Calculated properties

a-InGaZnO₄ at a low density of 4.75 g/cm³, O atom (bonded to 2 In and 1 Zn; 3.04 Å from the defect) at interstitial H (charge -1; as H on metal; nearest metals Zn at 1.6 Å, In at 2.5 Å, Zn at 2.7 Å, Zn at 3.0 Å and In at 3.1 Å) | LAK on r2SCAN geometries (remark: such values missed their lab check; a learned potential made the glass; usually not the lowest form at this charge; includes a lasting rearrangement of the glass) | oxygen-17 quadrupolar coupling C_Q: 4.97 MHz